DFT results

PET-OMat-S (machine-learned potential) predicts that CdHgSSe (P3m1) (-0.75% strain applied along the [11-20] axis) has a minimum optical phonon frequency ω_min at the Γ point (imaginary modes negative) of 31.90 1/cm.
DFT-PBEsol predicts that GaAl2 (I4/mmm) has a minimum optical phonon frequency ω_min at the Γ point (imaginary modes negative) of 84.13 1/cm.